| Compound | System | Theory | Remark | Result |
|---|---|---|---|---|
| ZrO2(-111) (monoclinic, hydroxylated, bridging OH at 4.5 nm⁻²) | Cl atom (in Cl2HSi; bonded to Si, and to Zr of the surface) of reacted SiHCl3 (split into Cl2HSi (on O and Zr) and Cl (on Zr)), adsorption density 0.75 nm⁻² | r2SCAN ΔSCF on r2SCAN+rVV10 geometries | its lab check passed, but had no case like this; other products may be lower | E_B(Cl 2p3/2) (adsorbate-free surface E_vac = 0, calibrated to one experimental line) 203.81 eV |
| bare NiSi(010), in the setting Pnma, whose b is the shortest axis | Cl atom (bonded to Si of the surface) of reacted TiCl4 (split into Cl3Ti (on Ni and Si) and Cl (on Si)), coverage 0.89 per nm² | r2SCAN ΔSCF on r2SCAN+rVV10 geometries | its lab check passed, but had no case like this; the thin slab distorts; the surface is metastable, as it has a lower form; other products may be lower | Cl 2p3/2 XPS peak position on a Fermi-referenced binding-energy scale calibrated with one measured line 198.40 eV |
| bare Si(100) in the p(2×2) buckled-dimer reconstruction | Cl atom (in C2H6ClSi; bonded to Si) of reacted SiMe2Cl2 (split into C2H6ClSi (on Si) and Cl (on Si)), adsorption density 0.85 nm⁻² | r2SCAN ΔSCF on r2SCAN+rVV10 geometries | its lab check passed, but had no case like this; other products may be lower | E_B(Cl 2p3/2) (adsorbate-free surface E_vac = 0, calibrated to one experimental line) 204.42 eV |
| bare a-Al2O3 surface | Cl atom (in Cl3Ti; bonded to Ti; Cl-Ti 2.17 Å) of reacted TiCl4 (split into Cl3Ti (on Al and O) and Cl (on Al)), adsorption density 0.90 nm⁻² | HSE06 ΔSCF on r2SCAN+rVV10 geometries | its lab check passed, but had no case like this; one small patch, and a learned potential made the glass; other products may be lower | E_B(Cl 2p3/2) (adsorbate-free surface E_vac = 0, calibrated to one experimental line) 205.37 eV |